First-principles data

- GaAl3Se6 (space group R3): PBE lowest zone-center optical phonon frequency (negative if imaginary) 79.08 cm^-1
- ZrSi2O6 (space group C222), at 1.5 GPa: r2SCAN+SOC V/N 16.8 A^3/atom
- Ti2SrBaO6 (space group Amm2): rigid-ion Morse (force field) (remark: doubtful) V/N 12.4 A^3/atom
- W2SSeTe2 (space group P3m1), +3% biaxial strain in the (0001) plane, other dimensions held: r2SCAN+D3(BJ) (remark: without LO-TO splitting) ω_max(Γ) 379 cm^-1
- MnFeLa2O6 (space group Fm-3m): PET-OMat-S (machine-learned potential) V/N 12.1 A^3/atom
- GeBi2Te4, two-dimensional crystal, +1.5% biaxial strain in its plane: r2SCAN (remark: doubtful) electron affinity 5.13 eV
- MnZnTe2 (space group Cm): PBEsol average nearest-neighbor distance at the 4-coordinate Zn site 2.629 Å
- In2Ge2O7 (space group Fd-3m), +2.4% uniaxial strain along [111]: HSE06@PBE computed direct band gap 2.678 eV [expt.: unstrained In2Ge2O7 (C2/m): band gap = 4.43 eV]
- CdH2O2 (space group P-3m1), +3% uniaxial strain along [11-20]: r2SCAN+rVV10 harmonic average of the effective mass of holes over crystal directions 1.144 mₑ, total energy per atom referenced to zero strain 2.189 meV atom⁻¹, axial stress under uniaxial loading (tensile positive) 2.591 GPa
- Pb2GeSi5 (space group Cm), -3% uniaxial strain along [010], other dimensions held: PET-OMAD-S (machine-learned potential) total energy per atom referenced to zero strain 7.329 meV atom⁻¹, axial stress under uniaxial loading (tensile positive) -3.291 GPa
- Mg3SeTe2 (space group Imm2), +3% uniaxial strain along [100], other dimensions held: PBEsol (remark: without LO-TO splitting) ω_max(Γ) 270 cm^-1
- ZrTiSr2O6 (space group P4/mmm): PBE (remark: doubtful) average electron effective mass 0.69 mₑ
- Cd3HgS4 (space group P3m1): GLLB-SC computed band gap E_g 1.43 eV
- AlGa3N2AsP (space group Cm), +1.5% biaxial strain in the (010) plane, other dimensions held: LDA computed band gap E_g 0.00 eV
- Zn2Cd3Mg3S8 (space group C2/m): vdW-DF-cx harmonic average of the effective mass of holes over crystal directions 0.543 mₑ
- Al2Co4NbTi (space group Pmm2), -2% uniaxial strain along [001]: PBEsol lattice parameter a 3.684 Å, b-axis length 3.867 Å, cell length c 7.009 Å, density 7.157 g cm⁻³, average distance from each atom to its closest neighbor 2.459 Å, shortest Ti–neighbor distance in the first coordination shell 2.377 Å